Calculated properties

r²SCAN+rVV10 predicts that a free-standing (110) film of 5 cation layers cut from α-PbO2-type (Pbcn) GeO2 (indexed on a 4.3 × 5.3 × 4.8 Å cell, bare) (remark: not checked against measurements) has a σ_surf along the 4.77 Å cell vector (tension-positive convention) of -2.68 N/m, a surface stress f⊥ (perpendicular to the 4.77 Å cell edge, positive for tension) of -2.24 N/m and a magnitude of the surface shear stress along the 4.77 Å cell edge of 0.00 N/m.